We ran r²SCAN on the (011) TaTi<sub>3</sub>N<sub>2</sub> surface [Cmcm, no. 63] and found that its workfunction is 4.26 eV.